DFT results

[PBEsol] Mo (molybdenum) [Im-3m], Rh randomly substituted for Mo, concentration of 3.0 per 100 host sites: r.m.s. atomic displacement √⟨u²⟩ relative to the lattice sites = 0.03 Å, largest principal strain against the equal-volume perfect lattice in any cell, good to 2 points = 0.1 %
[ωB97M-V/SMD//B3LYP-D4] attack of aqueous HF2⁻ on the SiGe cluster model Si(OH)3-Si(SiH3)2GeH3 with cleavage of the Si–Si bond, microsolvated by 3 extra waters, 1 mol/L etchant, associative route (remark: this method missed its lab check): electronic energy of the reactant complex relative to the isolated reactants = -59.3 kJ/mol, electronic energy of TS1 (Si–F bond formation and H transfer) relative to the separated reactants = -32.2 kJ/mol, electronic energy of adduct IM1 with respect to the separated reactants = -47.7 kJ/mol, TS2 electronic energy referenced to the free reactants (Si-Si bond-breaking step) = -39.3 kJ/mol, electronic energy ΔE of intermediate 2 (after bond scission, with a new group bound to the centre) referenced to the free reactants = -65.1 kJ/mol, ΔEel of the H-transfer transition state TS3 vs. separated reactants = -49.2 kJ/mol
[LAK on r²SCAN geometries] amorphous indium gallium zinc oxide with an atomic ratio of In:Ga:Zn = 2:1:2, O atom (bonded to 2 In and 2 Zn; 3.82 Å from the defect) at an O vacancy (charge +2; the missing O was bonded to 2 In, 1 Ga and 1 Zn; nearest metals Ga at 1.6 Å, Zn at 1.9 Å, In at 2.5 Å, In at 2.7 Å and In at 3.3 Å) (remark: such values missed their lab check; a learned potential made the glass; includes a lasting rearrangement of the glass): electric quadrupole coupling constant C_Q of the O-17 nucleus = -3.26 MHz
[PBEsol (partly with r²SCAN force constants) + T-matrix and Boltzmann transport] 3C-silicon carbide, F incorporated on the C sublattice, net charge: +2, unpaired electrons: 1, free-carrier scattering omitted (remark: the same calculation in r2SCAN missed its lab check on dopants that give free carriers; the defect's scattering is probably a little low; leaves out scattering by the defect's spin or reorientation; may not be converged in the phonon mesh; from a small supercell, whose images affect the defect strongly; rough, as an atom is too loosely held to be harmonic): defect density threshold for 10% suppression of κph at T = 300 K = 3.6e+18 cm^-3, defect density threshold for 50% suppression of κph at T = 300 K = 5.3e+19 cm^-3
[LC-ωPBE] Ge dangling-bond centre with two Ge and one Si neighbours near the interface of SiO2 and relaxed Si0.25Ge0.75(001), 0.5 Å into the Si0.25Ge0.75 from interface 2, total charge 0, reaction: Ge• + H2O → Ge-OH + H (remark: one path at one site in one model; the released atom ends up bonded, not free; an end point may not be fully relaxed; the path dips below its end; not checked against measurements): reaction energy = 1.71 eV
[r²SCAN on HSE06 geometries] HfZrO4 (HZO) [Pc], Cr incorporated on the Hf sublattice, polar orthorhombic phase, Hf and Zr in alternate (001) planes, charge +1, spin 1/2, about C1 symmetry, nucleus: O with 1 Cr at 1.61 Å, 1 Hf at 2.61 Å and 1 Zr at 2.70 Å, 1.61 Å from the atom with the most spin (remark: may be spin-contaminated): electric quadrupole interaction constant eQV_zz/h of O-17 = 1.07 MHz, local spin population from Voronoi analysis = -0.163 electrons
[HSE06 at r²SCAN's lattice] c-indium sesquioxide, interstitial O next to Ti incorporated on the In sublattice, charge -1, C1 symmetry, local vibrational mode: the 2nd highest of 4, mostly of atoms other than the defect's O (remark: its lab check passed, but had no case like this): harmonic frequency ω = 711 cm⁻¹
[r²SCAN+rVV10] 5-layer stack of InSe in AbbA CaaC AbbA BccB CaaC stacking, stacking order: bottom → top, anions: uppercase (remark: not checked against measurements): interlayer binding energy per unit area per interface = 14.89 meV/Å², potential step (top vacuum minus bottom vacuum) = -1.0 mV, out-of-plane polarization P_2D (positive upward) = -0.009 pC/m
[harmonic transition-state theory on rev-vdW-DF2] *RuF2 + *H → *RuF + *HF on the mixed Al/Ru-terminated RuAl(110) surface (remark: this method missed its lab check on barriers; the saddle is only one stage's, and another may be higher; DFT didn't follow the whole path): base-10 logarithm of the per-site forward rate constant in s⁻¹ at 200 °C and unit coverages = -3.0, base-10 logarithm of the per-site forward rate constant in s⁻¹ at 300 °C and unit coverages = 0.1, base-10 logarithm of the per-site forward rate constant in s⁻¹ at 400 °C and unit coverages = 2.2, log10 kb (s⁻¹ per site, unit coverages) at 300 °C = 7.8
[rev-vdW-DF2] Al(CH3)Cl on Al-terminated D0₂₃-ZrAl3(110) (remark: this method missed its lab check): formation energy relative to Al(s), CH4(g), HCl(g) and H2(g) = -1.63 eV
[HSE06 on r²SCAN geometries] amorphous In-Zn oxide (In:Zn = 2:1), Zn atom (bonded to 4 O; 3.10 Å from the defect) at an O vacancy (charge +2; the missing O was bonded to 3 In; nearest metals In at 2.3 Å, In at 2.3 Å, In at 2.4 Å, Zn at 3.1 Å and In at 3.6 Å) (remark: such values missed their lab check; a learned potential made the glass): nuclear quadrupole coupling constant C_Q of ⁶⁷Zn = 17.2 MHz
[HSE06] Al2SiO5/GaN(0001), Ga atom (bonded to 1 F at 1.84 Å and 3 N at 1.92 to 1.94 Å; bonded to the added F; 1.0 Å into the GaN from the interface at the Ga face (0001) of GaN) at a Ga dangling bond (backed by three N) with added F (charge 0; 0.2 Å into the GaN from the interface at the Ga face (0001) of GaN) in a stack (remark: one small model of the interface): IAO partial charge on Ga in the ground state = 0.99 e
[r2SCAN] diffusion of the pair of substitutional Cu and a vacancy on Al sites along the Σ5 (310)[001] symmetric tilt grain boundary in CsCl-type RhAl (remark: not checked against measurements): migration barrier along [001] = 1.32 eV, migration barrier along [1-30] = 4.49 eV, migration barrier along the easiest direction, referenced to bulk = -1.16 eV, migration barrier in the easiest direction minus the bulk's, plus the segregation energy = -1.45 eV
[PBEsol on rescaled r²SCAN geometries] TiB2 (titanium diboride) [P6/mmm], N at an interstitial site, NH3/H2 atmosphere at 1 bar per gas, in the absence of compound formation (remark: not checked against measurements): common logarithm of the equilibrium N-to-host atom ratio in solid solution at 100 °C = -70.2, common logarithm of the equilibrium N-to-host atom ratio in solid solution at 400 °C = -38.4, common logarithm of the equilibrium N-to-host atom ratio in solid solution at 800 °C = -23.3
[HISS] V_O + NH complex near the a-Al2O3/a-InGaZnO4 interface, 1.5 angstroms inside the InGaZnO4 (amorphous) from interface 1 (remark: one site in one model; a nearby site is lower; a lower state of another sort isn't counted; a lower structure may be missing; the passivant doesn't stay bonded at the defect; includes a wider rearrangement of the stack; an unsure charge correction; not checked against measurements): energy of the passivating reaction with atom exchange against N2 and H2 molecules (negative when exothermic), Fermi level mid-gap in amorphous InGaZnO4 = -1.87 eV, ΔE_rxn for passivation from NH3 releasing H2 (exothermic negative), at mid-gap EF of amorphous InGaZnO4 = -0.64 eV
[r2SCAN] AlCTa2 [P6_3/mmc], Ir diffusing by the vacancy mechanism, on the Al sublattice, in a pair with one Al vacancy (remark: not checked against measurements; activation energies built on it missed their lab check): in-plane migration barrier, (001) plane = 0.94 eV, E_saddle,max (solute hops) − E_min (solute–vacancy pair) = 0.94 eV
[r²SCAN on r²SCAN+rVV10 geometries] non-crystalline GeS2, reaction Ge-S + HBr → Ge-Br + H-S of one molecule with one Ge-S bond, for one 2.14 Å Ge–S bond selected for low product energy, attacked Ge coordinated by 3 S, leaving S by 2 Ge, Ge–S–Ge angle 104° (remark: the same calculation in r2SCAN+rVV10 missed its lab check on reaction energies; a learned potential made the glass; the molecule splits at another bond first; the attacked bond doesn't fully break): net reaction energy E_rxn (reference: molecule in vacuum and empty glass matrix, negative values favorable) = -0.79 eV
[r²SCAN on HSE06 geometries] β-gallia, Fe incorporated on the Ga sublattice next to Ca incorporated on the Ga sublattice, charge -1, spin 5/2, on the Ga site with 6 O at a mean 2.00 Å and the Ga site with 6 O at a mean 2.00 Å, about C1 symmetry, nucleus: O with 2 Ga at 1.83 to 1.85 Å and 1 Fe at 1.99 Å, 1.99 Å from the atom with the most spin (remark: in a test radical the isotropic part was over 25% off the all-electron value): isotropic hyperfine interaction with the oxygen-17 nucleus = -18.0 MHz, anisotropic ¹⁷O hyperfine coupling constant b (A∥ = a + 2b) = -1.85 MHz
[ωB97M-V//ωB97X-D3(BJ)] gaseous V(NtBu)H3, name: (tert-butylimido)trihydridovanadium (remark: not checked against measurements; unsure, as CCSD(T) disagrees; the double hybrid and the other functionals disagree): IP_vert = 9.98 eV
[DD-PBE0 on HSE06 geometries] m-zirconium oxide, Mn incorporated on the Zr sublattice, charge -1, spin 2, about C1 symmetry, nucleus: O with 1 Mn at 1.93 Å and 2 Zr at 2.06 Å, 1.93 Å from the atom with the most spin: isotropic hyperfine interaction with the oxygen-17 nucleus = -0.42 MHz, anisotropic ¹⁷O hyperfine coupling constant b (A∥ = a + 2b) = 2.05 MHz, electric quadrupole interaction constant eQV_zz/h of O-17 = -2.86 MHz, local spin population from Voronoi analysis = -0.011 electrons
[r²SCAN molecular dynamics] a-HfO2 dosed with 5.0 HBr per nm², starting from the bare surface, recoil ejection of H2O from the surface, H2O launched as a whole with 4.162 eV along the outward normal, its O having 1 bond to surface Hf and lying 3.60 Å below the outermost atom, 1.19 nm² surface cell, T = 0 K, single trajectory (remark: may be off, as the trajectory didn't conserve energy well; a learned potential made the glass): change in H2O height from 0 to 8.03 fs = 0.53 Å, change in H2O height from 0 to 17.26 fs = 1.05 Å, change in H2O height from 0 to 28.34 fs = 1.53 Å, change in H2O height from 0 to 46.98 fs = 2.00 Å, change in H2O height from 0 to 93.32 fs = 2.51 Å, change in H2O height from 0 to 120.32 fs = 3.03 Å
[r²SCAN+rVV10] (001) SnF4, reaction SnBr* + 3 F* → Sn vacancy + SnF3Br(g) at a top Sn atom (originally bonded to 6 F), 1.65 nm² surface cell (remark: not checked against measurements): E_des(etch product) = 4.43 eV
[LAK on r²SCAN geometries] Zn2SnO4 (P4122):Hf_Zn 12.5%, 3.1×10²¹ cm⁻³, periodic neutral impurity centers of point group 1, first coordination shell of 6 O, pristine r2SCAN lattice vectors, non-SOC calculation (remark: not checked against measurements; another form is close in energy, and other methods may prefer it; one dopant per cell can't show mixed charge states): number of free carriers per dopant atom in the host bands = 0.00
[RPBE//rev-vdW-DF2] HCOOH* → COOH* + H* step on iridium(111) carrying 2.5 preadsorbed N,N'-dimethylacetamidinate (Me-amd) ligands per nm², 1.61 nm² cell, Me-amd: N,N'-dimethylacetamidinate (remark: not checked against measurements): energy change of the surface reaction, each species adsorbed on its own = 0.13 eV
[ωB97M-V/SMD//B3LYP-D4] acid hydrolysis of the Si-O bond of Si(CH2OH)(OH)2-OSiH3 by H3O⁺ in water (cluster model of a low-k film or silane monolayer), microsolvated by 3 extra waters, 1 mol/L etchant, associative route (remark: this method missed its lab check; probably too high, as the hydronium must stay beside the bond): Gibbs free energy barrier at 25 °C (largest rise from the reactants or any preceding minimum) = 79.9 kJ/mol, decadic logarithm of the Eyring–Polanyi rate per bond in s⁻¹ at 25 °C with etchant at 1 mol dm⁻³ = -1.2, common logarithm of the per-bond second-order rate constant k2 in L mol⁻¹ s⁻¹ (Eyring theory, 25 °C, infinite dilution) = -1.2
[harmonic transition-state theory on rev-vdW-DF2] the reaction Al(C2H5)2Cl* → Al(C2H5)Cl* + C2H5* on Al/Cu-terminated η2-CuAl(001) (axes b < c < a) (remark: this method missed its lab check on barriers; no saddle was found on the path): log10(k1/s⁻¹), forward step, T = 200 °C = 12.1, log10(k1/s⁻¹), forward step, T = 300 °C = 12.5, log10(k1/s⁻¹), forward step, T = 400 °C = 12.7, log10 kb (s⁻¹ per site, unit coverages) at 300 °C = 10.1, base-10 logarithm of the reactive sticking coefficient at 300 °C = 0.0
[HSE06 on r²SCAN geometries] amorphous Ga-Zn oxide (Ga:Zn = 5:1), O atom (bonded to 3 Ga at 1.83 to 1.98 Å), defect-free, quenched sample 8 (remark: such values missed their lab check; a learned potential made the glass): electric quadrupole coupling constant C_Q of the O-17 nucleus = 6.27 MHz
[r²SCAN+rVV10] initially bare CoSi2(111), ending in a Si-Co-Si trilayer, after adsorbing 8.2 Br per nm², 1.10 nm² cell: mean QTAIM (Bader) atomic charge of added Br bonded to 1 Si = -0.66 e, mean bonded Br-Si interatomic distance, added Br attached to 1 Si = 2.209 Å
[rev-vdW-DF2 with HSE06 band edges] AlGaSb2 [P-4m2], Ti incorporated on the Ga sublattice, chemically ordered alloy, elemental reservoirs (Δμi = 0 for all species) (remark: not checked against measurements): defect formation energy at mid-gap = 1.12 eV, most stable charge state with the Fermi level at midgap = 0.00 e
[RPBE//rev-vdW-DF2] dissociation of adsorbed Ni(PF3)2 into adsorbed Ni(PF3) and PF3 on the Al-terminated NiAl(100) surface (remark: this method puts whole depositions too far uphill): energy change of the surface reaction, each species adsorbed on its own = -1.04 eV
[r²SCAN+rVV10//rev-vdW-DF2] the reaction WO2Cl2* → WO2Cl* + Cl* on Si-terminated tetragonal WSi2(112) precovered with 8.0 Cl per nm², 1.24 nm² cell (remark: the same calculation in rev-vdW-DF2 missed its lab check on clean surfaces' barriers; the surface itself rearranges; the layer rearranges into a higher form than its reference, and a lower one may exist; an adsorbed state may be short-lived; the layer has a lower arrangement that the search missed; the saddle has no imaginary mode on a rigid slab; may include a further rebuilding of the surface): forward activation barrier from the adsorbed reactant = 0.19 eV
[harmonic transition-state theory on r²SCAN+rVV10//rev-vdW-DF2] dissociation of adsorbed Rh(acac)(CO)2 into adsorbed Rh(acac)(CO) and CO on Rh(111) holding 15.9 Zn adatoms per nm², 1.57 nm² cell, acac: acetylacetonate (remark: the same calculation in rev-vdW-DF2 missed its lab check on clean surfaces' barriers; the slab's lower magnetic state isn't used; may be too fast, as any rise to the separated fragments isn't counted): log10(k1/s⁻¹), forward step, T = 200 °C = 6.5, log10(k1/s⁻¹), forward step, T = 300 °C = 7.7, log10(k1/s⁻¹), forward step, T = 400 °C = 8.5, base-10 logarithm of the reactive sticking coefficient at 300 °C = -0.5